* WMnFeGa in P4₂22, no. 93, 15 GPa: PBEsol N(E) within ~0.4 eV of E_F 0.551 states/eV per atom
* CoN2 in Pnnm: PBEsol N(E) within ~0.4 eV of E_F 0.416 states/eV per atom, degree of spin polarisation around E_F -11.71 %, largest atomic spin magnetic moment 0.461 Bohr magnetons
* BaSrZrTaO₆ in I-4m2, no. 119: LDA N(E) within ~0.4 eV of E_F 0.191 states/eV per atom
* LaNbVSi₂C in P4/mmm, no. 123, 10 GPa: PBEsol N(E) within ~0.4 eV of E_F 0.567 states/eV per atom